DFT results

[PBEsol] NbMoRu2 (space group P4/mmm), V substituting for Nb, 1 in 8: substitution energy = 0.02 eV